DFT (LDA) predicts that Ir4NbTa (P1) has a DOS near E_F (about ±0.4 eV) of 0.680 states/eV per atom.
DFT (r2SCAN) gives neutral cobalt on the aluminum site (9-fold site) in Al5Co (I4/mcm) (calculated in a cell of 24 atoms) a DOS near E_F (about ±0.4 eV) of 0.382 states/eV per atom.